First-principles data

AgSc2O2(PO4) [C2/c, no. 15] by r²SCAN+rVV10 => density 4.53 g/cm^3, energy above the convex hull of competing phases 130 meV/atom, atomisation energy per atom 6.04 eV per atom
NaMoO2 [I41/amd] by r²SCAN+U => density 5.60 g/cm^3, energy above the convex hull of competing phases 115 meV/atom